| formula | space group | case | theory | result |
|---|---|---|---|---|
| CdHgMgSe3 | P-4m2 | - | PET-OMAD-S (machine-learned potential) | lowest zone-center optical phonon frequency (negative if imaginary) 20.05 1/cm; mean phonon thermal conductivity κ_ph at a temperature of 300 K 1.100 W/mK; phonon thermal conductivity κ_ph in the plane normal to c at room temperature 1.266 W/mK; κ_L,c(300 K) 0.768 W/mK; average κ_L at room temperature (isotopically pure) 1.111 W/mK |
| C4Si3Ti | P3m1 | uniaxially strained by +2.4% along [0001] | PBEsol | lowest zone-center optical phonon frequency (negative if imaginary) 102.5 1/cm; mean phonon thermal conductivity κ_ph at a temperature of 300 K 115.8 W/mK; phonon thermal conductivity κ_ph in the plane normal to c at room temperature 153.6 W/mK; κ_L,c(300 K) 40.39 W/mK; average κ_L at room temperature (isotopically pure) 129.4 W/mK |
| tin triphosphide | Pmm2 | at the lattice parameters of SnAs3 | PBEsol | lowest zone-center optical phonon frequency (negative if imaginary) -264.2 1/cm |
| KS2Y | R-3m | ε_biax = +1% in the (11-20) plane | HSE06 | lowest zone-center optical phonon frequency (negative if imaginary) 96.28 1/cm |
| Al2BaO9Sr2Zr | P-3m1 | ε_biax = +1% in the (0001) plane | PBEsol | lowest zone-center optical phonon frequency (negative if imaginary) 103.9 1/cm |
| WMoRh2 | P4/mmm | - | SOGGA | lowest zone-center optical phonon frequency (negative if imaginary) 130.7 1/cm |
| diyttrium carbide electride | - | shear strain of +4.5% between the [11-20] and [1-100] directions | PBEsol | lowest zone-center optical phonon frequency (negative if imaginary) 134.2 1/cm |
| CdPb3Se3Te | R3m | - | HSE06 | lowest zone-center optical phonon frequency (negative if imaginary) 35.29 1/cm |